Simulation summary

We ran HSE06 on rhombohedral Cd4ZnS2Te3 (space group R3m) and found that its volume is 30 Å3/atom.